Simulation summary

At the r2SCAN level, rhombohedral TlZnGaO₄ in R3m, rhombohedral shows a density of 7.81 g/cm³ and an energy above competing phases of 32 meV/atom. According to r2SCAN+U, monoclinic CrRh₂VO₆ in P2₁, monoclinic has a volume of 9.9 Å³/atom. At the r2SCAN+U level, Rb3Fe2F7 in I4/mmm shows a largest atomic moment of 3.43 μB, a magnetisation of 0.00 T and a lead of parallel spins over the best other order of -30.8 meV per magnetic atom. According to r2SCAN+rVV10, tetragonal Sn₅Sb₂Te₈ in I4/mmm, tetragonal has a calculated band gap of 0.00 eV. At the r2SCAN level, rhombohedral K₂BaW₂O₈ in R3̄m, rhombohedral shows a density of 5.24 g/cm³, an energy above competing phases of 1 meV/atom and a cohesive energy of 5.87 eV/atom. According to r2SCAN+U ΔSCF estimate, scaled to measurement, monoclinic CaAlSiN₃ in Cc, monoclinic has an estimated energy of Eu²⁺'s lowest 4f-5d absorption of 2.24 eV. According to r2SCAN, rhombohedral PaOF₃ in R3̄c, rhombohedral has a formation energy of -3.98 eV/atom. According to r2SCAN+rVV10, triclinic W₄Si₈N₁₆Se₃ in P1̄, triclinic has a shear modulus of 50 GPa and a Young's modulus of 124 GPa.